Crystal, System, Theory, Remark, Result
amorphous HfO2 with 6.7 OH per nm², "tetraisopropoxohafnium adsorbed on a full inhibitor layer of aniline (bound by aniline + OH* → C6H6N* + H2O; 4.2 per nm²), less one molecule per cell,, 1.19 nm² cell, gas at 10 Pa", transition-state theory on r2SCAN+rVV10, not checked against measurements; crowded by its periodic images; one patch of a glass that a learned potential made; with estimated vibrations, "lg θ_eq for molecular adsorption at 250 °C, with no reactions considered -6.4"
clean Ru(0001) surface, "reaction Ru(EtCp)2 → C14H17Ru* + H* (by C-H scission; Ru(EtCp)2 = bis(ethylcyclopentadienyl)ruthenium) at a full inhibitor layer of phenol (bound by phenol → C6H5O* + ½ H2; 2.5 per nm²), less one molecule per cell,, 1.57 nm² cell, gas at 10 Pa", transition-state theory on rev-vdW-DF2//r2SCAN+rVV10, not checked against measurements; an unconfirmed saddle; with estimated vibrations, "E_a(from adsorbed state, 250 °C) in the Arrhenius rate law 0.55 eV; log10 of the first-order rate constant for reaction of the adsorbed species, in s⁻¹, at 250 °C 7.5; log10 of the back-reaction rate constant in s⁻¹ at 250 °C 0.5; log10 of the probability of reaction per gas-surface collision at 250 °C -3.3"
clean W(110) surface, "Hf(NO3)4 adsorbed on a full inhibitor layer of aniline (bound by aniline → C6H6N* + ½ H2; 2.7 per nm²), 1.48 nm² cell", transition-state theory on r2SCAN+rVV10, "not checked against measurements; the adsorbed precursor is ionized, so this holds only at about one per cell; with estimated vibrations", Arrhenius parameter E_a of molecular desorption at 250 °C 1.11 eV; log10 of the prefactor of molecular desorption in s⁻¹ at 250 °C 17.7; log10 of the first-order rate constant for molecular desorption in s⁻¹ at 150 °C 4.4; log10 of the first-order rate constant for molecular desorption in s⁻¹ at 250 °C 7.0; log10 of the first-order rate constant for molecular desorption in s⁻¹ at 350 °C 8.7
"dehydrated surface of amorphous SiO₂ bearing strained, exposed Si centers and 1.4 free OH groups per square nanometer", "methoxo(methyl)bis(methylcyclopentadienyl)hafnium adsorbed, 1.45 nm² cell", transition-state theory on ωB97M-V//r2SCAN+rVV10, not checked against measurements; one patch of a glass that a learned potential made; the slab has a lower form, Arrhenius parameter E_a of molecular desorption at 250 °C 2.22 eV; log10 of the first-order rate constant for molecular desorption in s⁻¹ at 150 °C -4.6; log10 of the first-order rate constant for molecular desorption in s⁻¹ at 250 °C 0.5; log10 of the first-order rate constant for molecular desorption in s⁻¹ at 350 °C 3.9; log10 of the first-order rate constant for molecular desorption in s⁻¹ at 450 °C 6.3
clean Cu(111) surface, "reaction Ru(EtCp)2 → C14H17Ru* + H* (by C-H scission; Ru(EtCp)2 = bis(ethylcyclopentadienyl)ruthenium) at a full inhibitor layer of isopropanol (bound by iPrOH → C3H7O* + ½ H2; 3.4 per nm²), 1.48 nm² cell", optB88-vdW//r2SCAN+rVV10, "not checked against measurements; the inhibitors move aside, over an unknown barrier", "energy of the transition state with respect to the separated reactants 1.37 eV; E_TS − E_IS, with the adsorbed state as initial state (IS) 2.16 eV; increase in TS energy caused by the inhibitor, relative to the uninhibited surface, each at its best site 1.19 eV; E(adsorbed products) − E(separated reactants) 0.73 eV"
TiN(100) (clean surface), "reaction [C5HF6O2]* + MoO2Cl2 → Cl* + [C5HF6O2]MoO2Cl* at a full inhibitor layer of hexafluoroacetylacetone (enol) (bound by Hhfac → C5HO2F6* + ½ H2; 2.8 per nm²), less one molecule per cell,, 1.78 nm² cell, gas at 10 Pa", transition-state theory on r2SCAN+rVV10, "not checked against measurements; from a constrained structure, not a true saddle; in the adsorbed product the ligand only bridges to the surface; its electronic state is in doubt; no saddle was found; other bonds change too; with estimated vibrations", "common logarithm of the net per-site reaction rate in s⁻¹ at 250 °C, competition from other reactions ignored 4.2; common logarithm of the net per-site reaction rate in s⁻¹ at 400 °C, competition from other reactions ignored 4.2; common logarithm of the net per-site reaction rate in s⁻¹ at 550 °C, competition from other reactions ignored 4.1"
"hydroxylated rutile SnO2(110), with 4.7 terminal OH and 4.7 bridging OH per nm²", "reaction O-H* + MoO2Cl2 → O-MoO2Cl* + HCl, 1.29 nm² cell", rev-vdW-DF2//r2SCAN+rVV10, not checked against measurements; sensitive to the slab's thickness, "E(adsorbed products) − E(separated reactants) -0.30 eV; overall reaction energy, separated reactants to separated products -0.11 eV; energy of desorption of the volatile product 0.18 eV"